{"compound": "Si vacancy near the interface of a SiO₂ layer on 4H-SiC(112̄0)", "system": "d = 0.7 Å into 4H-SiC (interface 1), bonds to 3 C + 1 O", "method": "HSE06", "remark": "one site in one model", "net magnetic moment (spin only) in charge state -3 [Bohr magnetons]": 1, "shortest distance between neighbouring atoms across the vacancy, O-C, charge state -3 [Å]": 2.58, "maximum on-site spin moment from Hirshfeld partitioning, on C, charge state -3 [Bohr magnetons]": 0.59}